According to PBEsol, rhombohedral ordered Sn0.4Ge0.2Si0.4 (R-3m) has a B_0 of 59 GPa.
At the PBEsol level, monoclinic Na2Sn2O5 (C2/m) shows a B_0 of 46 GPa.
According to PBEsol, monoclinic ordered Sn0.25Si0.75O2 (C2/m) has a B_0 of 264 GPa.
At the PBEsol level, wolframite-type ScNbO4 (P2/c) shows a B_0 of 174 GPa.
According to PBEsol, rhombohedral ZnCN2 (R-3m) has a B_0 of 124 GPa.
According to PBEsol, Ba2GeO4 (Ama2) has a B_0 of 70 GPa.
According to PET-OMat-S (machine-learned potential), rhombohedral TiSiC2 (R3m) has a B_0 of 172 GPa.
At the PET-OMat-S (machine-learned potential) level, TaTiN2 (Cmc21) shows a B_0 of 298 GPa.
At the PET-OMAD-S (machine-learned potential) level, monoclinic Mg4NbPN6 (Cm) shows a B_0 of 137 GPa.
According to PET-OMat-S (machine-learned potential), monoclinic Li2CaThTe4 (P2/m) has a B_0 of 29 GPa.
At the PBEsol level, monoclinic ordered NaAlS1.5Te0.5 (C2) shows a B_0 of 32 GPa.
According to SevenNet-0 (machine-learned potential), orthorhombic Cr3ReFe2Al2 (Fmmm) has a B_0 of 169 GPa.
At the Stillinger-Weber (force field) level, rhombohedral Cd4Hg3S6Se (R3m) shows a B_0 of 62 GPa.
At the PBEsol level, rhombohedral AlSiP (R3m) shows a B_0 of 87 GPa.
According to PBEsol, Al2B4AsP3Sb2 (Cm) has a B_0 of 105 GPa.
At the PBEsol level, orthorhombic Zr2RhP (Amm2) shows a B_0 of 168 GPa.
According to PBEsol, orthorhombic ZrTi2O (Imma) (remark: doubtful: the cells may differ in a second way, such as a distortion that only some of them made, so their differences needn't come from the stated change) has a B_0 of 158 GPa.
According to EAM (force field), NiPtCu8 (P4/m) has a B_0 of 140 GPa.
At the PBEsol level, orthorhombic Nb6WAl (Cmmm) shows a B_0 of 189 GPa.
According to rVV10, triclinic ordered WOI2.5Br1.5 (P1) has a B_0 of 30 GPa.
According to PBEsol, In5N3As2 (R-3m) has a B_0 of 110 GPa.
According to r2SCAN, trigonal Ge3C (P-3m1) has a B_0 of 96 GPa.
According to PET-OMat-S (machine-learned potential), monoclinic In2Ga2PSbN2 (Pm) has a B_0 of 75 GPa.
According to PBEsol, ScCuPb (F-43m) has a B_0 of 85 GPa.
According to PET-OMat-S (machine-learned potential), monoclinic Al3W2Mo (P2/m) has a B_0 of 163 GPa.
According to MACE-MPA-0 (machine-learned potential), Ca2RhAgGa (Imm2) has a B_0 of 52 GPa.
At the PBEsol level, rhombohedral GaAl4P4Bi (R3m) shows a B_0 of 72 GPa.
At the HSE06 level, tetragonal Mg4PtCu (I422) shows a B_0 of 67 GPa.
According to PET-MAD-S 1.6 (machine-learned potential), trigonal ordered Ga0.25Al0.75As0.75Sb0.25 (P3m1) has a B_0 of 62 GPa.
According to MACE-MPA-0 (machine-learned potential), tetragonal TiRuIr6 (P4/mmm) has a B_0 of 358 GPa.
According to PBEsol, Rh2PdZn3 (P4/mmm) has a B_0 of 189 GPa.
According to PBEsol, cubic ordered RbMg0.5Zn0.5F3 (Fm-3m) has a B_0 of 76 GPa.